Relaxed structures from a DFT study of Te on O's site in Al2O3 (R-3c)

They can include metastable forms and reference structures, such as a clean host or a free molecule. Learned potentials proposed many of the starting structures, and made any amorphous part.

A periodic cell (Al76O113Te, charge +4), relaxed in HSE06:
190
Lattice="4.7596 10.9917 -4.3321 7.1393 -9.6178 -4.3321 -11.8989 -1.374 -4.3321" pbc="T T T"
Al 0.064 0.032 -11.082
Al -2.346 1.441 -10.562
Al 2.392 1.379 -10.581
Al 0.018 -2.835 -10.507
O -3.199 -0.096 -9.853
O -3.079 -2.731 -9.846
O -0.857 -1.306 -9.843
O 1.427 -0.027 -9.753
O 1.653 2.857 -9.752
O -0.922 4.138 -9.765
O -3.113 5.393 -9.752
O -3.112 -5.364 -9.734
O -0.935 -4.157 -9.686
O 1.646 -2.866 -9.731
O 4.026 -1.263 -9.744
O 6.232 -0.005 -9.746
O -0.712 1.26 -9.723
O 4.031 1.254 -9.745
O -3.1 2.871 -9.736
Al -4.775 -5.488 -8.903
Al 0.024 -5.532 -8.89
Al 2.384 -1.386 -8.904
Al 7.105 -1.373 -8.853
Al 4.766 2.746 -8.907
Al -4.744 2.752 -8.904
Al 0.006 2.78 -8.917
Al -2.4 6.868 -8.905
Al -2.388 -1.377 -8.764
Al -4.736 -8.221 -8.421
Al -2.347 -4.185 -8.39
Al 2.388 -4.138 -8.417
Al -4.827 -0.003 -8.404
Al 4.74 0.005 -8.428
Al 0.027 0.055 -8.408
Al -2.377 4.142 -8.435
Al 2.389 4.093 -8.426
Al -4.76 8.239 -8.416
O -3.83 -9.601 -7.586
O -1.655 -8.362 -7.578
O -6.387 -8.341 -7.576
O 0.737 -6.775 -7.577
O -4.023 -6.735 -7.592
O -6.208 -5.475 -7.586
O -1.442 -5.525 -7.564
O 3.309 -5.504 -7.584
O 0.745 -4.259 -7.589
O -4.006 -4.183 -7.58
O 5.479 -4.216 -7.582
O -6.443 -2.635 -7.588
O -1.654 -2.639 -7.572
O 3.081 -2.633 -7.576
O -3.845 -1.371 -7.574
O 0.858 -1.376 -7.58
O 5.663 -1.361 -7.568
O -6.439 -0.12 -7.571
O -1.651 -0.111 -7.578
O 3.083 -0.117 -7.591
O -3.996 1.433 -7.586
O 0.745 1.508 -7.588
O 5.475 1.486 -7.583
O -6.194 2.711 -7.58
O 3.313 2.744 -7.582
O -1.443 2.782 -7.618
O -4.021 3.985 -7.58
O 0.734 4.024 -7.596
O 5.499 4.001 -7.567
O -1.659 5.622 -7.591
O 3.129 5.574 -7.589
O 0.93 6.842 -7.612
O -3.856 6.86 -7.579
O -6.442 8.11 -7.599
O -1.678 8.128 -7.585
O -4.052 9.723 -7.574
O 7.843 -2.635 -7.545
O 10.464 -1.455 -7.473
O 7.846 -0.102 -7.531
O 10.283 1.508 -7.521
O 8.073 2.786 -7.53
O -6.401 5.539 -7.528
Al 9.526 -0.012 -6.897
Al 0.028 -2.811 -6.765
Al -4.825 -2.745 -6.75
Al -2.338 1.444 -6.784
Al 2.388 1.386 -6.754
Al 7.088 1.417 -6.755
Al -2.377 -6.882 -6.735
Al 2.386 -6.875 -6.731
Al -7.134 -6.838 -6.745
Al 9.493 -2.84 -6.737
Al 4.735 -2.748 -6.742
Al -7.145 1.364 -6.725
Al -4.724 5.466 -6.724
Al -0.02 5.498 -6.748
Al 4.783 5.482 -6.74
Al -2.397 9.608 -6.733
Al -2.392 -1.373 -6.36
Al 2.341 -9.612 -6.287
Al -4.753 -5.495 -6.263
Al 0.015 -5.533 -6.256
Al 4.743 -5.48 -6.259
Al -7.173 -1.374 -6.258
Al 2.38 -1.364 -6.265
Al -9.506 2.73 -6.251
Al -4.768 2.737 -6.258
Al 0.03 2.797 -6.285
Al 4.753 2.755 -6.259
Al 2.365 6.755 -6.322
Al -2.382 6.875 -6.254
Al 7.139 6.866 -6.257
Al 7.065 -1.375 -6.239
Te 2.766 9.607 -5.608
O -0.702 -4.016 -5.462
O -0.929 1.429 -5.506
O 6.388 -8.198 -5.432
O 1.654 -8.131 -5.412
O -0.92 -6.881 -5.409
O 3.843 -6.856 -5.405
O -3.101 -5.615 -5.436
O 1.657 -5.609 -5.411
O 6.405 -5.614 -5.416
O -5.472 -3.997 -5.423
O 4.022 -3.999 -5.417
O -8.09 -2.753 -5.415
O 1.43 -2.72 -5.409
O 6.206 -2.742 -5.399
O -10.266 -1.47 -5.421
O -5.506 -1.504 -5.442
O 4.018 -1.484 -5.421
O -7.877 0.108 -5.407
O 1.648 0.117 -5.433
O 6.406 0.127 -5.386
O -10.46 1.37 -5.422
O -5.681 1.361 -5.423
O 3.842 1.375 -5.419
O -7.865 2.624 -5.409
O -3.11 2.621 -5.432
O 1.67 2.649 -5.434
O 6.438 2.622 -5.405
O -5.476 4.219 -5.411
O -0.734 4.249 -5.426
O 4.037 4.248 -5.409
O -3.306 5.5 -5.416
O 1.449 5.471 -5.423
O 6.209 5.5 -5.401
O -0.732 6.767 -5.411
O 4.01 6.815 -5.416
O 1.584 8.15 -5.389
O 6.37 8.353 -5.399
O 3.91 -9.597 -5.293
O -3.218 -2.666 -5.315
O -0.853 -1.44 -5.299
O -3.076 -0.014 -5.295
Al 0.012 0.113 -4.678
Al -2.34 -4.191 -4.613
Al 2.391 -4.135 -4.574
Al -9.511 0.008 -4.557
Al -4.832 -0.011 -4.582
Al 4.737 -0.01 -4.572
Al 2.373 4.123 -4.574
Al -2.373 4.156 -4.579
Al 4.751 -8.172 -4.501
Al 4.846 8.103 -4.409
Al 2.377 -6.859 -4.084
Al -4.815 -2.796 -4.081
Al 0.072 -2.783 -4.098
Al 4.74 -2.746 -4.095
Al -7.153 1.372 -4.081
Al 2.43 1.408 -4.12
Al -2.405 1.491 -4.108
Al 4.769 5.425 -4.077
Al -0.011 5.516 -4.101
Al -2.35 -1.338 -3.852
O -1.604 -2.951 -3.359
O -1.378 0.166 -3.399
O 3.086 -2.856 -3.25
O -4.081 -1.276 -3.304
O -6.233 -0.009 -3.251
O 3.274 0.002 -3.252
O -4.033 1.256 -3.257
O 0.769 1.378 -3.321
O -1.643 2.905 -3.26
O 3.116 -5.376 -3.245
O 0.936 -4.135 -3.247
O 0.679 -1.233 -3.193
O 3.117 2.871 -3.248
O 0.934 4.164 -3.247
O 3.123 5.364 -3.245
Al 2.38 -1.384 -2.4
Al -0.005 2.849 -2.428
Al 0.182 0.223 -2.102

A periodic cell (Al76O113Te, charge +6), relaxed in HSE06:
190
Lattice="4.7596 10.9917 -4.3321 7.1393 -9.6178 -4.3321 -11.8989 -1.374 -4.3321" pbc="T T T"
Al 0.108 0.006 -11.088
Al 0.074 -2.799 -10.565
Al -2.311 -1.344 -10.614
Al 2.414 1.379 -10.582
Al -2.322 1.478 -10.57
O -3.131 -5.334 -9.763
O -0.972 -4.127 -9.777
O -0.718 -1.297 -9.778
O 1.48 -0.021 -9.763
O -0.696 1.24 -9.766
O 4.063 1.259 -9.756
O -0.929 4.076 -9.75
O 1.674 -2.866 -9.747
O 4.066 -1.262 -9.735
O -3.19 -0.041 -9.65
O 6.288 0.004 -9.744
O 1.66 2.847 -9.746
O -3.114 2.867 -9.742
O -3.108 5.366 -9.749
O -3.156 -2.615 -9.57
Al -4.792 -5.506 -8.907
Al 0.013 -5.511 -8.904
Al 2.413 -1.388 -8.901
Al 7.094 -1.431 -8.936
Al 0.019 2.73 -8.891
Al 4.751 2.769 -8.924
Al -4.754 2.86 -8.929
Al -2.419 6.834 -8.881
Al 9.511 -0.001 -8.621
Al 0.071 -0.002 -8.466
Al -5.047 0.261 -8.523
Al -4.741 -8.241 -8.426
Al -2.356 -4.252 -8.432
Al 2.378 -4.122 -8.417
Al 4.744 0.016 -8.435
Al -2.359 4.114 -8.413
Al 2.374 4.106 -8.418
Al -4.73 8.248 -8.423
Te -2.824 -1.365 -7.933
O -3.828 -9.618 -7.595
O -6.401 -8.386 -7.588
O -1.643 -8.367 -7.572
O 0.732 -6.761 -7.585
O -4.017 -6.74 -7.591
O -6.195 -5.485 -7.573
O -1.448 -5.528 -7.579
O 3.305 -5.493 -7.59
O -4.01 -4.165 -7.583
O 0.712 -4.225 -7.593
O 5.493 -4.224 -7.574
O -1.613 -2.741 -7.606
O -6.39 -2.631 -7.584
O 3.115 -2.63 -7.585
O 0.912 -1.378 -7.59
O 5.724 -1.325 -7.568
O -6.457 -0.093 -7.56
O 3.11 -0.111 -7.587
O -1.574 -0.038 -7.571
O -4.026 1.412 -7.597
O 0.728 1.472 -7.581
O 5.473 1.493 -7.598
O -6.208 2.727 -7.61
O -1.46 2.733 -7.577
O 3.296 2.75 -7.584
O 8.101 2.743 -7.57
O -4.033 3.989 -7.585
O 0.729 3.999 -7.575
O 5.479 4.022 -7.593
O -6.457 5.619 -7.589
O -1.66 5.595 -7.567
O 3.107 5.643 -7.581
O 0.937 6.849 -7.551
O -3.841 6.861 -7.579
O -6.423 8.103 -7.608
O -1.648 8.123 -7.564
O -4.025 9.723 -7.57
O 7.879 -2.582 -7.542
O 10.227 1.339 -7.478
O 10.277 -1.278 -7.446
O 8.017 -0.029 -7.431
Al 9.537 -2.877 -6.808
Al 7.066 1.458 -6.817
Al 4.766 5.514 -6.76
Al -2.364 -6.896 -6.727
Al -7.145 -6.847 -6.745
Al 2.374 -6.845 -6.749
Al 4.748 -2.755 -6.746
Al 0.037 -2.736 -6.698
Al -7.182 1.402 -6.706
Al -2.38 1.424 -6.682
Al 2.378 1.37 -6.742
Al -4.746 5.485 -6.738
Al -0.02 5.458 -6.727
Al -2.382 9.603 -6.739
Al -4.922 -2.94 -6.578
Al 2.345 -9.561 -6.254
Al 0.009 -5.493 -6.256
Al 4.756 -5.484 -6.262
Al 2.4 -1.365 -6.268
Al -9.541 2.707 -6.252
Al -4.79 2.758 -6.255
Al 4.695 2.791 -6.293
Al 7.157 6.88 -6.281
Al -4.755 -5.59 -6.239
Al -7.169 -1.365 -6.242
Al 7.047 -1.359 -6.236
Al 0.002 2.743 -6.25
Al 2.342 6.803 -6.243
Al -2.388 6.852 -6.246
O -5.47 -1.518 -5.464
O -3.163 0.068 -5.458
O 6.416 2.731 -5.5
O 4.031 -9.723 -5.43
O 6.382 -8.191 -5.419
O 1.653 -8.115 -5.404
O -0.927 -6.858 -5.411
O 3.823 -6.855 -5.423
O -3.115 -5.632 -5.419
O 1.655 -5.594 -5.422
O 6.402 -5.626 -5.405
O -5.497 -4.1 -5.351
O -0.721 -3.998 -5.418
O 4.046 -4.001 -5.417
O -8.038 -2.758 -5.411
O -3.32 -2.78 -5.418
O 1.475 -2.735 -5.415
O 6.223 -2.733 -5.403
O -10.218 -1.492 -5.401
O -0.695 -1.47 -5.391
O 4.053 -1.479 -5.427
O -7.863 0.116 -5.398
O 1.679 0.115 -5.416
O 6.44 0.195 -5.353
O -10.459 1.358 -5.409
O -5.704 1.385 -5.425
O -0.946 1.373 -5.401
O 3.854 1.393 -5.414
O -7.891 2.643 -5.416
O -3.134 2.622 -5.413
O 1.645 2.622 -5.406
O -5.506 4.241 -5.435
O -0.735 4.219 -5.404
O 4.016 4.265 -5.431
O -3.31 5.487 -5.418
O 1.439 5.485 -5.382
O 6.193 5.543 -5.423
O -0.735 6.733 -5.403
O 3.99 6.821 -5.416
O 1.635 8.355 -5.426
O 6.446 8.361 -5.433
O 3.838 9.608 -5.431
Al -2.369 -1.385 -4.749
Al 4.736 -8.18 -4.606
Al -2.364 -4.2 -4.601
Al 2.4 -4.121 -4.591
Al -9.507 -0.002 -4.56
Al -4.826 0.021 -4.606
Al 0.06 0.036 -4.597
Al 4.709 -0.006 -4.566
Al -2.388 4.139 -4.577
Al 2.37 4.099 -4.576
Al 4.849 8.238 -4.619
Al 2.364 -6.84 -4.101
Al 4.753 -2.751 -4.101
Al 0.078 -2.742 -4.092
Al -7.149 1.377 -4.074
Al -2.41 1.443 -4.073
Al 2.382 1.381 -4.088
Al -0.01 5.472 -4.077
Al 4.754 5.483 -4.114
Al -4.791 -2.826 -4.024
O -1.694 -2.722 -3.392
O -3.905 -1.311 -3.382
O -1.581 -0.102 -3.396
O 3.113 -5.382 -3.253
O 3.119 -2.858 -3.26
O -6.183 -0.034 -3.259
O 3.12 5.348 -3.277
O 0.926 -4.109 -3.248
O 0.729 -1.243 -3.226
O 3.306 -0.001 -3.247
O -4.044 1.246 -3.247
O 0.692 1.246 -3.245
O -1.659 2.863 -3.236
O 3.091 2.854 -3.24
O 0.92 4.126 -3.224
Al 2.404 -1.382 -2.41
Al -0.014 2.75 -2.405
Al -2.38 -1.374 -2.314
Al 0.079 0.001 -1.907

A periodic cell (Al76O113Te, charge +5, net moment 1 μB), relaxed in HSE06:
190
Lattice="4.7596 10.9917 -4.3321 7.1393 -9.6178 -4.3321 -11.8989 -1.374 -4.3321" pbc="T T T"
Al 0.08 0.002 -11.088
Al 0.054 -2.793 -10.569
Al 2.408 1.376 -10.588
Al -2.354 1.47 -10.586
Al -2.377 -1.355 -10.483
O -3.136 -5.391 -9.757
O -0.946 -4.147 -9.778
O -3.153 -2.845 -9.766
O -0.716 -1.282 -9.779
O 1.477 -0.016 -9.762
O 6.284 0.002 -9.751
O -3.323 0.073 -9.82
O -0.712 1.249 -9.766
O 4.061 1.26 -9.757
O 1.658 2.845 -9.751
O -3.123 2.883 -9.754
O -0.932 4.08 -9.752
O -3.112 5.376 -9.753
O 1.667 -2.862 -9.748
O 4.061 -1.259 -9.74
Al -4.791 -5.519 -8.913
Al 0.008 -5.51 -8.911
Al 2.408 -1.384 -8.906
Al 7.105 -1.43 -8.925
Al 0.013 2.73 -8.898
Al 4.753 2.766 -8.922
Al -4.769 2.853 -8.934
Al -2.422 6.839 -8.882
Al 9.523 0.003 -8.567
Al -4.946 0.218 -8.592
Al -2.371 -4.231 -8.483
Al 0.061 -0.001 -8.475
Al -4.744 -8.249 -8.428
Al 2.376 -4.122 -8.424
Al 4.755 0.016 -8.429
Al -2.367 4.12 -8.425
Al 2.374 4.099 -8.422
Al -4.735 8.252 -8.424
O -3.831 -9.623 -7.596
O -6.405 -8.38 -7.594
O -1.643 -8.368 -7.581
O 0.728 -6.761 -7.591
O -4.024 -6.746 -7.587
O -6.197 -5.487 -7.575
O -1.456 -5.519 -7.589
O 3.302 -5.491 -7.598
O -4.007 -4.161 -7.575
O 0.726 -4.234 -7.585
O 5.486 -4.23 -7.582
O -1.558 -2.791 -7.614
O -6.391 -2.641 -7.58
O 3.112 -2.629 -7.587
O 7.852 -2.623 -7.597
Te -2.764 -1.378 -7.618
O 0.911 -1.375 -7.585
O 5.714 -1.338 -7.573
O -6.399 -0.097 -7.59
O 3.113 -0.109 -7.589
O -4.01 1.408 -7.592
O 0.73 1.476 -7.584
O 5.492 1.495 -7.599
O -6.208 2.741 -7.605
O 3.301 2.748 -7.586
O -1.456 2.754 -7.578
O 8.08 2.781 -7.635
O -4.034 3.991 -7.589
O 0.731 3.999 -7.578
O 5.472 4.03 -7.598
O -6.446 5.622 -7.59
O -1.664 5.598 -7.573
O 3.108 5.638 -7.576
O -3.841 6.866 -7.581
O -6.412 8.114 -7.607
O -1.648 8.127 -7.57
O -4.021 9.727 -7.576
O 10.321 -1.272 -7.46
O 7.999 -0.058 -7.471
O -1.552 0.028 -7.539
O 10.215 1.347 -7.468
O 0.938 6.841 -7.536
Al 2.371 -6.842 -6.754
Al 4.748 -2.755 -6.752
Al 9.486 -2.82 -6.767
Al 7.116 1.468 -6.825
Al -2.364 -6.891 -6.738
Al -7.151 -6.848 -6.75
Al 0.061 -2.755 -6.694
Al -7.157 1.39 -6.731
Al 2.381 1.372 -6.745
Al -2.372 1.466 -6.679
Al -4.752 5.489 -6.741
Al -0.024 5.458 -6.728
Al 4.766 5.514 -6.749
Al -2.381 9.606 -6.736
Al -4.932 -2.953 -6.576
Al 0.002 -5.496 -6.263
Al 4.755 -5.482 -6.269
Al -7.153 -1.364 -6.259
Al 2.404 -1.36 -6.27
Al -9.531 2.715 -6.257
Al 0.013 2.749 -6.252
Al -4.79 2.761 -6.262
Al 4.707 2.789 -6.288
Al 7.15 6.887 -6.278
Al 2.347 -9.56 -6.246
Al -4.754 -5.593 -6.242
Al 7.067 -1.396 -6.244
Al 2.341 6.803 -6.227
Al -2.388 6.856 -6.249
O -5.453 -1.521 -5.467
O 6.391 2.74 -5.494
O 4.03 -9.725 -5.422
O 6.38 -8.188 -5.421
O 1.642 -8.109 -5.42
O -0.93 -6.861 -5.416
O 3.821 -6.846 -5.442
O -3.115 -5.637 -5.417
O 1.649 -5.591 -5.426
O 6.399 -5.632 -5.409
O -0.713 -4.004 -5.402
O 4.037 -4.002 -5.423
O -8.035 -2.752 -5.416
O -3.32 -2.815 -5.355
O 6.209 -2.757 -5.411
O 1.475 -2.729 -5.411
O -10.214 -1.487 -5.409
O -0.711 -1.468 -5.388
O 4.053 -1.477 -5.427
O -7.852 0.111 -5.412
O -3.15 0.094 -5.406
O 1.678 0.116 -5.418
O 6.446 0.154 -5.368
O -10.456 1.353 -5.415
O -5.695 1.384 -5.428
O -0.94 1.392 -5.387
O 3.855 1.389 -5.42
O -7.879 2.632 -5.423
O -3.135 2.634 -5.412
O 1.653 2.623 -5.409
O -5.501 4.241 -5.435
O -0.738 4.221 -5.41
O 4.014 4.268 -5.425
O -3.312 5.492 -5.423
O 1.438 5.472 -5.394
O 6.19 5.548 -5.422
O -0.74 6.737 -5.418
O 3.992 6.821 -5.415
O 1.648 8.354 -5.416
O 6.439 8.368 -5.431
O 3.844 9.619 -5.419
O -5.5 -4.106 -5.347
Al -2.375 -1.392 -4.695
Al 4.726 -8.174 -4.611
Al -2.355 -4.216 -4.585
Al 2.398 -4.121 -4.588
Al -9.502 0 -4.568
Al -4.828 0.025 -4.595
Al 0.06 0.042 -4.597
Al 4.74 0.002 -4.578
Al -2.389 4.145 -4.578
Al 2.37 4.107 -4.57
Al 4.834 8.246 -4.598
Al 2.356 -6.831 -4.113
Al 4.752 -2.753 -4.109
Al 0.077 -2.743 -4.084
Al -7.149 1.381 -4.089
Al -2.409 1.443 -4.068
Al 2.392 1.382 -4.094
Al -0.01 5.468 -4.086
Al 4.737 5.495 -4.1
Al -4.782 -2.836 -4.013
O -1.684 -2.718 -3.371
O -3.899 -1.313 -3.366
O -1.574 -0.101 -3.376
O 3.109 -5.372 -3.26
O 3.117 -2.853 -3.262
O -6.183 -0.033 -3.264
O 3.321 0.006 -3.252
O 3.098 5.376 -3.263
O 0.926 -4.106 -3.245
O 0.733 -1.241 -3.231
O -4.046 1.249 -3.241
O 0.699 1.245 -3.246
O -1.658 2.864 -3.237
O 3.104 2.856 -3.247
O 0.919 4.112 -3.237
Al 2.41 -1.375 -2.41
Al -0.01 2.75 -2.407
Al -2.375 -1.374 -2.274
Al 0.076 0.001 -1.908

A periodic cell (Al76O113Te, charge +4), relaxed in HSE06:
190
Lattice="4.7596 10.9917 -4.3321 7.1393 -9.6178 -4.3321 -11.8989 -1.374 -4.3321" pbc="T T T"
Al 0.075 -0.008 -11.081
Al 0.049 -2.8 -10.577
Al 2.403 1.373 -10.584
Al -2.352 1.489 -10.607
Al -2.41 -1.341 -10.35
O -3.159 -2.954 -9.855
O -3.383 0.166 -9.897
O -3.129 -5.427 -9.754
O -0.934 -4.16 -9.775
O -0.679 -1.277 -9.802
O 1.478 -0.007 -9.752
O -0.724 1.251 -9.755
O 4.059 1.259 -9.753
O -3.122 2.9 -9.761
O -0.927 4.092 -9.751
O -3.109 5.386 -9.755
O 1.667 -2.864 -9.748
O 4.056 -1.258 -9.739
O 6.281 0.001 -9.747
O 1.656 2.844 -9.746
Al -4.782 -5.518 -8.911
Al 0.013 -5.513 -8.909
Al 2.399 -1.381 -8.903
Al 7.109 -1.435 -8.932
Al 0.007 2.731 -8.894
Al 4.754 2.766 -8.92
Al -4.766 2.854 -8.934
Al -2.406 6.846 -8.891
Al -4.942 0.227 -8.603
Al -2.363 -4.248 -8.483
Al 0.039 0 -8.455
Al 9.53 0.001 -8.525
Al -4.741 -8.251 -8.427
Al 2.373 -4.119 -8.423
Al 4.753 0.013 -8.428
Al -2.364 4.12 -8.424
Al 2.372 4.099 -8.42
Al -4.733 8.248 -8.424
Te -2.765 -1.39 -7.779
O 8.069 2.806 -7.672
O -3.833 -9.626 -7.59
O -6.404 -8.367 -7.598
O -1.644 -8.371 -7.578
O -4.026 -6.753 -7.581
O 0.732 -6.762 -7.589
O -6.197 -5.487 -7.578
O -1.45 -5.537 -7.586
O 3.301 -5.487 -7.599
O -4.005 -4.183 -7.579
O 0.727 -4.237 -7.579
O 5.483 -4.232 -7.584
O -1.584 -2.848 -7.554
O -6.366 -2.632 -7.567
O 3.111 -2.628 -7.584
O 7.841 -2.642 -7.628
O 0.908 -1.38 -7.58
O 5.708 -1.343 -7.576
O -6.394 -0.091 -7.59
O 3.112 -0.111 -7.584
O -4.009 1.416 -7.596
O 0.731 1.479 -7.578
O 5.491 1.496 -7.599
O -6.206 2.745 -7.6
O -1.459 2.75 -7.571
O 3.299 2.747 -7.583
O -4.032 3.995 -7.59
O 0.73 3.997 -7.576
O 5.468 4.035 -7.601
O -6.435 5.616 -7.589
O -1.659 5.599 -7.58
O 3.106 5.632 -7.57
O -3.835 6.866 -7.582
O -6.399 8.115 -7.61
O -1.646 8.128 -7.567
O -4.019 9.726 -7.574
O 10.353 -1.292 -7.476
O 7.992 -0.065 -7.465
O -1.53 0.014 -7.459
O 10.215 1.362 -7.461
O 0.934 6.837 -7.521
Al 2.373 -6.839 -6.753
Al 9.476 -2.821 -6.774
Al 7.126 1.49 -6.845
Al -2.369 -6.894 -6.734
Al -7.149 -6.837 -6.749
Al 0.037 -2.756 -6.691
Al 4.746 -2.757 -6.746
Al -7.15 1.388 -6.728
Al -2.369 1.437 -6.665
Al 2.38 1.37 -6.741
Al -4.749 5.49 -6.74
Al -0.024 5.458 -6.728
Al 4.766 5.517 -6.745
Al -2.379 9.608 -6.734
Al -4.843 -2.886 -6.577
Al 0 -5.496 -6.26
Al 4.759 -5.479 -6.27
Al -7.132 -1.37 -6.253
Al 2.401 -1.364 -6.265
Al 7.066 -1.406 -6.265
Al -9.527 2.708 -6.255
Al -4.782 2.759 -6.263
Al 4.703 2.791 -6.285
Al -2.39 6.859 -6.253
Al 7.15 6.892 -6.275
Al 2.354 -9.561 -6.241
Al -4.753 -5.565 -6.248
Al 0.011 2.745 -6.248
Al 2.341 6.808 -6.223
O 6.366 2.756 -5.49
O 4.031 -9.727 -5.411
O 6.382 -8.184 -5.419
O 1.637 -8.106 -5.422
O -0.931 -6.865 -5.413
O 3.824 -6.837 -5.45
O -3.113 -5.637 -5.411
O 1.651 -5.587 -5.424
O 6.403 -5.632 -5.41
O -5.49 -4.077 -5.365
O -0.704 -4.016 -5.38
O 4.038 -4 -5.422
O 6.208 -2.762 -5.416
O -8.034 -2.75 -5.413
O 1.475 -2.731 -5.408
O -10.213 -1.486 -5.408
O -5.453 -1.506 -5.434
O -0.702 -1.477 -5.365
O 4.057 -1.476 -5.42
O -7.847 0.108 -5.41
O -3.14 0.129 -5.354
O 1.678 0.114 -5.413
O 6.458 0.146 -5.361
O -10.453 1.346 -5.413
O -5.69 1.387 -5.424
O -0.928 1.404 -5.363
O 3.857 1.385 -5.418
O -7.873 2.626 -5.421
O -3.131 2.64 -5.412
O 1.657 2.622 -5.407
O -5.495 4.239 -5.432
O -0.74 4.221 -5.41
O 4.012 4.268 -5.423
O -3.31 5.494 -5.424
O 1.439 5.466 -5.396
O 6.192 5.549 -5.422
O -0.746 6.736 -5.425
O 3.996 6.815 -5.414
O 1.653 8.355 -5.405
O 6.437 8.368 -5.427
O 3.845 9.623 -5.408
O -3.321 -2.829 -5.309
Al -2.382 -1.389 -4.729
Al 4.722 -8.173 -4.617
Al -2.353 -4.216 -4.572
Al 2.402 -4.113 -4.586
Al -9.499 -0.005 -4.565
Al -4.82 0.032 -4.584
Al 0.06 0.042 -4.587
Al 4.755 0.001 -4.57
Al -2.393 4.142 -4.578
Al 2.37 4.106 -4.567
Al 4.824 8.248 -4.586
Al 2.352 -6.818 -4.121
Al 0.074 -2.742 -4.077
Al 4.768 -2.742 -4.098
Al -7.148 1.38 -4.086
Al -2.41 1.436 -4.062
Al 2.398 1.378 -4.09
Al -0.013 5.461 -4.093
Al 4.739 5.495 -4.097
Al -4.775 -2.833 -4.011
O -1.556 -0.097 -3.353
O 3.109 -5.363 -3.261
O 3.125 -2.846 -3.259
O -1.68 -2.727 -3.35
O -3.901 -1.306 -3.345
O -6.185 -0.027 -3.255
O 3.099 5.371 -3.264
O 0.931 -4.103 -3.238
O 0.742 -1.242 -3.223
O 3.331 0.005 -3.249
O 0.709 1.244 -3.239
O -4.046 1.258 -3.225
O -1.659 2.865 -3.234
O 3.109 2.853 -3.245
O 0.918 4.104 -3.241
Al 2.414 -1.37 -2.405
Al -0.009 2.746 -2.405
Al -2.371 -1.375 -2.265
Al 0.071 -0.003 -1.906
